[DFT-r2SCAN] BiSbSe₄ (Cmcm): formation energy = -0.08 eV/atom
[PET-OMat-S (machine-learned potential)] CeLaFe4 (F-43m): formation energy = 0.03 eV/atom